Computed values

We ran r2SCAN on MnO₈RbTc₂ (space group P3̄) and found that its mean Rb Bader volume is 25.5 Å³, its mean Mn Bader volume is 8.9 Å³, its mean Tc Bader volume is 12.1 Å³ and its mean O Bader volume is 17.7 Å³. When Sc4Ag3In (space group R-3m) is calculated with r2SCAN, the absorption cross section per unit volume of a small sphere in water from 400 to 700 nm is 23 μm²/μm³ and the absorption cross section per unit volume of a small sphere in water from 700 to 1350 nm is 11 μm²/μm³. When Ni₂Y₃Zn (space group P4/mmm) is calculated with r2SCAN, the real part of the dielectric function at 633 nm is -1.4 and the imaginary relative permittivity (2nk) at 633 nm is 8.7. When PdTe₂ (space group Cmce) is calculated with r²SCAN+rVV10, the mean Pd Bader volume is 18.0 Å³ and the mean Te Bader volume is 29.6 Å³. We ran r2SCAN on AuBiO₂ (space group C2/m) and found that its effective mass of electrons is 0.34 m₀. We ran r2SCAN on Rb2AgInF6 (space group Fm-3m) and found that its shortest In–F bond length is 2.07 Å, its shortest Ag–F bond length is 2.39 Å and its shortest Rb–F bond length is 3.16 Å. When Cr₂Pt₈Ta (space group Immm) is calculated with r2SCAN, the maximum sphere-projected spin moment is 2.99 μ_B. When CdCl₈Mn₃ (space group R3̄m) is calculated with r²SCAN+U+rVV10, the formation enthalpy is -1.56 eV/atom.